Formula	System	Theory	Remark	Result
clean Au(111) single-crystal surface	ordered monolayer of the alcohol C8H18O (R-OH → RO* + ½ H2, R = octyl), molecular coverage 3.92 nm⁻², 2 per periodic cell	optB88-vdW on rev-vdW-DF2 geometries	this kind of calculation missed its lab check; such changes were mostly too negative; noisy by about 0.05 eV; without the herringbone reconstruction	work function change upon coating -0.72 eV
bare wurtzite ZnO(10-10)	ordered monolayer of the alcohol C18H38O (R-OH → RO* + H*, R = octadecyl, H* on a surface anion), molecular coverage 4.47 nm⁻², 3 per periodic cell	optB88-vdW on rev-vdW-DF2 geometries	this kind of calculation missed its lab check; such changes were mostly too negative; protons moved, so the layer isn't quite the equation's product	surface-dipole contribution to the work function change on coating (vacuum-level step, no band bending) -0.98 eV
clean rutile GeO2 (110) surface	ordered monolayer of the alcohol C8H18O (R-OH → RO* + H*, R = octyl, H* on a surface anion), molecular coverage 2.8 nm⁻², 1 per periodic cell	rev-vdW-DF2	this kind of calculation missed its lab check; sensitive to the slab's thickness; such changes were mostly too negative	surface-dipole contribution to the work function change on coating (vacuum-level step, no band bending) -1.66 eV
unfunctionalized AlN(10-10)	ordered monolayer of the amine C8H19N (R-NH2 → RNH2*, R = octyl), molecular coverage 2.59 nm⁻², 2 per periodic cell	BEEF-vdW on rev-vdW-DF2 geometries	this kind of calculation missed its lab check; such changes were mostly too negative; protons moved, so the layer isn't quite the equation's product	surface-dipole contribution to the work function change on coating (vacuum-level step, no band bending) -0.85 eV
bare Pt(111)	ordered monolayer of the thiol C10H5F17S (R-SH → RS* + ½ H2, R = 1H,1H,2H,2H-perfluorodecyl), 2.5 molecules per nm², 1 per cell	optB88-vdW on rev-vdW-DF2 geometries	this kind of calculation missed its lab check; such changes were mostly too negative; noisy by about 0.05 eV	work function change upon coating -0.72 eV